Calculated properties

intermetallic PtAu3 (#25), neutral C interstitial, 32 atoms/cell | GGA-PBEsol | density of states N(E) averaged over approximately EF ± 0.4 eV: 0.407 states/eV per atom
palladium tin phosphide (Pd7SnP2) (#69), Pt-for-Pd substitution (12-fold site), substitution level 1/21 | GGA-PBEsol | density of states N(E) averaged over approximately EF ± 0.4 eV: 0.430 states/eV per atom
Hf2Ta3Nb2C7 (I4mm), N substituting for C (site 6 of 7), 2.86% N | r²SCAN+SOC | density of states N(E) averaged over approximately EF ± 0.4 eV: 0.289 states/eV per atom
Ba3Ti2O6 (I4/mmm), neutral Ba vacancy (9-fold site), 44-atom cell | GAM | density of states N(E) averaged over approximately EF ± 0.4 eV: 0.386 states/eV per atom
AlB2-type MnB2, Y-for-Mn substitution, substitution level 1/8 | vdW-DF2 | density of states N(E) averaged over approximately EF ± 0.4 eV: 0.398 states/eV per atom | spin polarisation of the electronic states near the Fermi level: 6.75 % | net magnetic moment of the simulation cell (spin only): 2.736 Bohr magnetons | largest local magnetic moment (spin contribution): 2.394 Bohr magnetons
Ta2N (P-31m), Ga substituting for Ta, 16.7% Ga | WC | density of states N(E) averaged over approximately EF ± 0.4 eV: 0.351 states/eV per atom
intermetallic BaPt3Ni2 (#191), neutral missing Ba atom, 36 atoms/cell | optB88-vdW | density of states N(E) averaged over approximately EF ± 0.4 eV: 1.286 states/eV per atom
intermetallic Sr2MgGa3Sn4 (#21), Bi-for-Sn substitution (site 1 of 3), substitution level 1/12 | GGA-PBEsol | density of states N(E) averaged over approximately EF ± 0.4 eV: 0.365 states/eV per atom
intermetallic Mg3Zr2 (#166), Ti-for-Zr substitution, substitution level 1/14 | TM | density of states N(E) averaged over approximately EF ± 0.4 eV: 0.776 states/eV per atom
strontium iridium gallium germanide (Sr2Ir2GaGe) (#99) | LDA | density of states N(E) averaged over approximately EF ± 0.4 eV: 0.481 states/eV per atom
AuNi5Se8 (I-4m2), Bi substituting for Se (next to 1 Au and 3 Ni), 1 in 16 | rev-vdW-DF2 | density of states N(E) averaged over approximately EF ± 0.4 eV: 0.615 states/eV per atom
intermetallic IrPt2 (#164), Fe-for-Ir substitution, substitution level 1/9 | GGA-PBEsol | density of states N(E) averaged over approximately EF ± 0.4 eV: 1.309 states/eV per atom | spin polarisation of the electronic states near the Fermi level: 2.00 % | net magnetic moment of the simulation cell (spin only): 4.32 Bohr magnetons | largest local magnetic moment (spin contribution): 3.058 Bohr magnetons
RuO2 (Pa-3), As substituting for O, 1 in 16 | HLE17 | density of states N(E) averaged over approximately EF ± 0.4 eV: 0.627 states/eV per atom
intermetallic Ag2Cu3Al2 (#156), Pd-for-Ag substitution (next to 9 Ag and 3 Al), with 25% palladium | rSCAN | density of states N(E) averaged over approximately EF ± 0.4 eV: 0.259 states/eV per atom
barium lanthanum oxide (BaLaO) (#129), C-for-O substitution, substitution level 1/8 | HSE06 | density of states N(E) averaged over approximately EF ± 0.4 eV: 0.787 states/eV per atom
intermetallic Nb3WMo4 (#123), Ta-for-Mo substitution (8-fold site), with 6.25% tantalum | r²SCAN+SOC | density of states N(E) averaged over approximately EF ± 0.4 eV: 0.583 states/eV per atom
intermetallic Ta3Nb3In2 (#107) | GGA-PBEsol | density of states N(E) averaged over approximately EF ± 0.4 eV: 0.628 states/eV per atom | G_VRH: 71.50 GPa | E_Hill: 187.1 GPa | maximum phonon frequency at Γ (simulation cell): 211.5 1/cm | mixing enthalpy with respect to P4/mmm Ta3In and P4/mmm Nb3In: -9.412 meV/atom | νH: 0.308
intermetallic AgZn4In (#216) | r²SCAN+D3(BJ) (remark: doubtful) | density of states N(E) averaged over approximately EF ± 0.4 eV: 0.328 states/eV per atom
Ge4Bi3InTe10 (#6) | rMS-RPBEl | density of states N(E) averaged over approximately EF ± 0.4 eV: 0.232 states/eV per atom
intermetallic Ta2VRu5 (#55), neutral missing vanadium atom, 32 atoms/cell | LDA | density of states N(E) averaged over approximately EF ± 0.4 eV: 0.698 states/eV per atom
nickel germanide (Ni2Ge) (#194) | WC | density of states N(E) averaged over approximately EF ± 0.4 eV: 0.578 states/eV per atom
Ge3C4 (Cm), P substituting for Ge (site 4 of 6), 1 in 18 | HSE12s | density of states N(E) averaged over approximately EF ± 0.4 eV: 0.125 states/eV per atom
intermetallic VWCr2 (#123), Zr-for-W substitution, substitution level 1/8 | r²SCAN+SOC (remark: doubtful: the average over energy may be far from the value at the Fermi level itself, and can even change the other way) | density of states N(E) averaged over approximately EF ± 0.4 eV: 0.694 states/eV per atom
La3Se2S (#164), O-for-S substitution, substitution level 1/4 | r²SCAN | density of states N(E) averaged over approximately EF ± 0.4 eV: 0.565 states/eV per atom